Computed values

1. Ta2Nb2CN2 (Pmm2), 2:2 superlattice: PBEsol density 11.77 g/cm³, mean distance to the nearest neighbour 2.155 Å, lattice constant a 4.376 Å, lattice constant b 4.376 Å, lattice constant c 8.661 Å, mean distance from Nb to its 4 nearest neighbours 2.182 Å